Simulation summary

Task: estimate the r²SCAN result for Ga2Mg2BaLi2 in R-3m, #166.
Answer: density of states within about 0.2 eV of the Fermi level 0.645 states/eV per atom

Q: What does HSE give for Cd2SnSiBi4 in I-42m, #121?
A: The density of states within about 0.2 eV of the Fermi level is 0.142 states/eV per atom.

Task: estimate the r²SCAN+SOC result for AgMgNaF6 in P312, #149 (remark: doubtful: a missing or small moment may come from starting with too little spin, or none).
Answer: density of states within about 0.2 eV of the Fermi level 1.123 states/eV per atom

Task: estimate the HISS result for BaCo2Sb2 in I4/mmm (remark: doubtful: it relaxed to a cell whose proportions differ from the given one's by over 8%).
Answer: density of states within about 0.2 eV of the Fermi level 0.240 states/eV per atom, spin polarisation near the Fermi level -55.04 % and largest spin moment on one atom 1.995 μB

Task: estimate the GGA-PBEsol result for LaZrCo2Pb2 in P-3m1.
Answer: density of states within about 0.2 eV of the Fermi level 0.603 states/eV per atom, shear modulus (Hill average) 50.90 GPa, Young's modulus (Hill average) 129.5 GPa, elastic constant C11 186.8 GPa, elastic constant C12 70.79 GPa and elastic constant C13 62.36 GPa

Task: estimate the r²SCAN result for Y4ZnAl in P4/mmm.
Answer: density of states within about 0.2 eV of the Fermi level 1.020 states/eV per atom, Drude plasma energy (mean over directions) 2.658 eV, Drude plasma energy (in the basal plane) 2.749 eV, Drude plasma energy (along c) 2.465 eV, resistivity times mean free path, ρλ (mean over directions) 20.48 10⁻¹⁶ Ω m² and resistivity times mean free path, ρλ (in the basal plane) 19.93 10⁻¹⁶ Ω m²

Q: What does r²SCAN+rVV10 give for MoK2Br6 in R-3, #148?
A: The density of states within about 0.2 eV of the Fermi level is 0.556 states/eV per atom, the spin polarisation near the Fermi level is 100 % and the largest spin moment on one atom is 1.702 μB.

Task: estimate the PBEsol+SOC result for PdAuLaGe2 in I-4m2, #119.
Answer: density of states within about 0.2 eV of the Fermi level 0.385 states/eV per atom

Q: What does r²SCAN give for TaZr3Si4 in Pm, #6?
A: The density of states within about 0.2 eV of the Fermi level is 0.385 states/eV per atom.

Task: estimate the AM05 result for Pt2Cu5Ni in I4/mmm (+2% biaxial strain in the (100) plane, other dimensions held) (remark: doubtful: the average over energy may be far from the value at the Fermi level itself, and can even change the other way).
Answer: density of states within about 0.2 eV of the Fermi level 0.783 states/eV per atom

Task: estimate the HSE result for SnIn2S in R-3m, #166.
Answer: density of states within about 0.2 eV of the Fermi level 0.380 states/eV per atom, mean Fermi velocity 9.632 10⁵ m/s, elastic constant C11 53.36 GPa, elastic constant C12 52.75 GPa, elastic constant C13 40.70 GPa and elastic constant C33 57.96 GPa

Task: estimate the vdW-DF-cx result for NiCoY2B2N2 in P-4m2, #115.
Answer: density of states within about 0.2 eV of the Fermi level 0.352 states/eV per atom

Q: What does rev-vdW-DF2 give for B2 ruthenium aluminide in Pm-3m, #221 (-1.2% uniaxial strain along [001])?
A: The density of states within about 0.2 eV of the Fermi level is 0.793 states/eV per atom, the mean Fermi velocity is 5.562 10⁵ m/s, the Drude plasma energy (mean over directions) is 7.839 eV, the Drude plasma energy (in the basal plane) is 7.821 eV, the Drude plasma energy (along c) is 7.876 eV and the resistivity times mean free path, ρλ (mean over directions) is 5.519 10⁻¹⁶ Ω m².

Task: estimate the HSE result for PdPtZr2 in Amm2, #38.
Answer: density of states within about 0.2 eV of the Fermi level 0.363 states/eV per atom and mean Fermi velocity 4.668 10⁵ m/s

Q: What does HSE give for GaCoNi2 in F-43m, #216?
A: The density of states within about 0.2 eV of the Fermi level is 0.424 states/eV per atom, the spin polarisation near the Fermi level is -40.50 % and the largest spin moment on one atom is 1.983 μB.

Task: estimate the LAK result for AuV in P4/nmm, #129 (on the lattice of TiAu).
Answer: density of states within about 0.2 eV of the Fermi level 0.794 states/eV per atom, spin polarisation near the Fermi level 19.43 % and largest spin moment on one atom 1.127 μB

Q: What does r²SCAN give for ZnRuHf2 in Fm-3m, #225?
A: The density of states within about 0.2 eV of the Fermi level is 0.464 states/eV per atom and the mean Fermi velocity is 4.237 10⁵ m/s.

Q: What does GGA-PBEsol give for AlGa3N2As2 in P3m1, #156?
A: The density of states within about 0.2 eV of the Fermi level is 0.124 states/eV per atom.

Task: estimate the r²SCAN+rVV10 result for MnSr2O3 in Immm, #71 (+1% uniaxial strain along [010]).
Answer: density of states within about 0.2 eV of the Fermi level 0.102 states/eV per atom, spin polarisation near the Fermi level 4.46 % and largest spin moment on one atom 3.235 μB

Q: What does HSE03+SOC give for PtLaP in P-6m2, #187?
A: The density of states within about 0.2 eV of the Fermi level is 0.319 states/eV per atom and the mean Fermi velocity is 3.653 10⁵ m/s.

Task: estimate the HISS result for Zr3STe5 in P3m1.
Answer: density of states within about 0.2 eV of the Fermi level 0.092 states/eV per atom

Task: estimate the r²SCAN result for Pt7AgGe2 in Cm, #8 (remark: doubtful).
Answer: density of states within about 0.2 eV of the Fermi level 0.475 states/eV per atom

Q: What does r²SCAN give for LaPtAsO in P4/nmm?
A: The density of states within about 0.2 eV of the Fermi level is 0.348 states/eV per atom.

Q: What does r²SCAN give for ordered PbGe0.5Si3.5 in R3m, #160 (on the lattice of Sn2GeSi7)?
A: The density of states within about 0.2 eV of the Fermi level is 0.092 states/eV per atom.

Q: What does revTPSS give for blue gold (In2Au) (+1.5% uniaxial strain along [110])?
A: The density of states within about 0.2 eV of the Fermi level is 0.339 states/eV per atom, the mean Fermi velocity is 11.89 10⁵ m/s, the energy relative to the unstrained cell is 0.261 meV/atom and the uniaxial stress, positive in tension is 0.528 GPa.

Task: estimate the r²SCAN result for InCu2Rh in P4/mmm, #123 (+2.4% uniaxial strain along [001]).
Answer: density of states within about 0.2 eV of the Fermi level 0.218 states/eV per atom, mean Fermi velocity 7.277 10⁵ m/s, energy relative to the unstrained cell 3.409 meV/atom and uniaxial stress, positive in tension 3.243 GPa

Task: estimate the r²SCAN result for VSiC2 in R3m, #160.
Answer: density of states within about 0.2 eV of the Fermi level 0.488 states/eV per atom, mean Fermi velocity 2.661 10⁵ m/s, Drude plasma energy (mean over directions) 3.293 eV, Drude plasma energy (in the basal plane) 3.165 eV, Drude plasma energy (along c) 3.534 eV and resistivity times mean free path, ρλ (mean over directions) 14.93 10⁻¹⁶ Ω m²

Task: estimate the r²SCAN result for ZnRh3 in P63/mmc, #194.
Answer: density of states within about 0.2 eV of the Fermi level 1.139 states/eV per atom

Q: What does LDA give for NiV2Si2 in Immm, #71?
A: The density of states within about 0.2 eV of the Fermi level is 0.513 states/eV per atom.

Q: What does HSE give for tantalum digermanide in P6222, #180 (at 10 GPa)?
A: The density of states within about 0.2 eV of the Fermi level is 0.302 states/eV per atom.

Q: What does MS1 give for Ni2Sc2Ge in Immm, #71 (+1% biaxial strain in the (010) plane)?
A: The density of states within about 0.2 eV of the Fermi level is 0.673 states/eV per atom.

Task: estimate the rMS-RPBEl result for InZnTi4N2 in P-6m2, #187 (-1% uniaxial strain along [1-100]).
Answer: density of states within about 0.2 eV of the Fermi level 0.459 states/eV per atom